Computed values

Q: What does DFT (r2SCAN) give for Cu13Al3 (space group Amm2)?
A: The reflectance (450 nm) is 52 %, the reflectance (550 nm) is 57 %, the reflectance (633 nm) is 84 % and the reflectance (650 nm) is 86 %.

Task: estimate the DFT (r2SCAN) result for Sc5SeS4 (space group Immm).
Answer: reflectance (450 nm) 21 %, reflectance (550 nm) 63 %, reflectance (633 nm) 75 % and reflectance (650 nm) 77 %

Q: What does DFT (r2SCAN) give for Mg3Ga3Sn (space group Cmmm)?
A: The reflectance (450 nm) is 64 %, the reflectance (550 nm) is 76 %, the reflectance (633 nm) is 82 % and the reflectance (650 nm) is 82 %.

Task: estimate the DFT (r2SCAN) result for La3Zr2TaN6 (space group C2/m).
Answer: reflectance (450 nm) 13 %, reflectance (550 nm) 27 %, reflectance (633 nm) 69 % and reflectance (650 nm) 71 %

Task: estimate the DFT (r2SCAN) result for YZnIn (space group P-6m2).
Answer: reflectance (450 nm) 47 %, reflectance (550 nm) 44 %, reflectance (633 nm) 45 % and reflectance (650 nm) 47 %

Q: What does DFT (r2SCAN) give for SrLa3Ni8 (space group R3m)?
A: The reflectance (450 nm) is 56 %, the reflectance (550 nm) is 52 %, the reflectance (633 nm) is 54 % and the reflectance (650 nm) is 54 %.

Q: What does DFT (r2SCAN) give for BaAgZn3 (space group Fmm2)?
A: The reflectance (450 nm) is 69 %, the reflectance (550 nm) is 70 %, the reflectance (633 nm) is 70 % and the reflectance (650 nm) is 71 %.

Q: What does r2SCAN+rVV10 give for Sc3BiSb2 (space group Immm)?
A: The reflectance (450 nm) is 45 %, the reflectance (550 nm) is 45 %, the reflectance (633 nm) is 46 % and the reflectance (650 nm) is 46 %.

Q: What does r2SCAN+rVV10 give for AgAu2AlTe4 (space group I-42m)?
A: The reflectance (450 nm) is 21 %, the reflectance (550 nm) is 12 %, the reflectance (633 nm) is 9 % and the reflectance (650 nm) is 16 %.

Task: estimate the DFT (r2SCAN) result for Ca3Au2Ga9 (space group Immm).
Answer: reflectance (450 nm) 66 %, reflectance (550 nm) 64 %, reflectance (633 nm) 64 % and reflectance (650 nm) 64 %

Q: What does DFT (r2SCAN) give for Mg2TaAlB8 (space group P6/mmm)?
A: The reflectance (450 nm) is 39 %, the reflectance (550 nm) is 44 %, the reflectance (633 nm) is 49 % and the reflectance (650 nm) is 50 %.

Q: What does DFT (r2SCAN) give for Ca2AuAl7 (space group P-4m2)?
A: The reflectance (450 nm) is 66 %, the reflectance (550 nm) is 62 %, the reflectance (633 nm) is 59 % and the reflectance (650 nm) is 58 %.

Q: What does DFT (r2SCAN) give for SrRu2Si2 (space group I4/mmm)?
A: The reflectance (450 nm) is 39 %, the reflectance (550 nm) is 39 %, the reflectance (633 nm) is 41 % and the reflectance (650 nm) is 43 %.

Task: estimate the DFT (r2SCAN) result for PrCuSi (space group P63/mmc).
Answer: reflectance (450 nm) 31 %, reflectance (550 nm) 31 %, reflectance (633 nm) 44 % and reflectance (650 nm) 47 %

Task: estimate the DFT (r2SCAN) result for Ti2MoGe2 (space group P4/mbm).
Answer: reflectance (450 nm) 53 %, reflectance (550 nm) 50 %, reflectance (633 nm) 50 % and reflectance (650 nm) 50 %

Task: estimate the DFT (r2SCAN) result for MgAu6Ge (space group P4/mmm).
Answer: reflectance (450 nm) 54 %, reflectance (550 nm) 66 %, reflectance (633 nm) 71 % and reflectance (650 nm) 72 %